{"formula": "Pb₃CdSe₄", "sg": "No. 123", "case": "biaxial ε_∥ = -2%, (100) plane", "xc": "GFN1-xTB (tight binding)", "volume [Å³/atom]": 25.3}